DFT results

crystal  symmetry  case  theory  remark  net μ_spin per cell [μB]  max. atomic spin moment ms [μB]
triclinic Ag2CuAsO4  P1  point defect Cl_{O} (site 3 of 4), substituted fraction x = 1/16  AM05  -  1  0.437
cobalt aluminum chloride (CoAlCl6)  -  point defect V_{Co}⁰ in a sheet, simulation box of 32 atoms  HLE17  -  3  0.287
orthorhombic silver indium platinum oxide (AgInPtO4)  Imma  point defect Pb_{In}, substituted fraction x = 1/4  DFT (LDA)  doubtful  0.002  0.000
stannite Cu2ZnGeS4  I-42m  point defect Se_{Cu}, substituted fraction x = 1/8  DFT-PBEsol  doubtful  0.333  0.070